GdMgAlO4 (#62) by r2SCAN => heat of formation -3.24 eV per atom
Co3OsIr2 (#38) by r2SCAN => heat of formation 0.12 eV per atom
CuTaS2 (P3m1), no spin by r2SCAN => heat of formation -0.66 eV per atom
ThPt2As (#62) by r2SCAN => heat of formation -1.02 eV per atom
ordered Hg0.25Cd0.75Te (#121) by r2SCAN+rVV10 => heat of formation -0.43 eV per atom
VWC2 (#194) by r2SCAN => heat of formation -0.32 eV per atom
SrNi2Zn3 (P4/nmm) by r2SCAN+rVV10 => heat of formation -0.12 eV per atom
CdSb2O4 (#135) by HSE06 => heat of formation -1.22 eV per atom
Heusler LiNi2Ge (Fm-3m) by r2SCAN => heat of formation -0.33 eV per atom
half-Heusler HfPtGe by r2SCAN => heat of formation -1.09 eV per atom
MoBe2 (#194) by r2SCAN => heat of formation -0.33 eV per atom
Li17In21O40 (#1) by r2SCAN => heat of formation -1.91 eV per atom
Pd4Sb (#166) by r2SCAN => heat of formation -0.31 eV per atom
BeAl2SnN4 (#121) by r2SCAN => heat of formation -1.01 eV per atom
Hf6Ge7Se7 (C2/m) by r2SCAN+rVV10 => heat of formation -0.98 eV per atom
ordered In0.25Ga0.75N (#31) by r2SCAN => heat of formation -0.48 eV per atom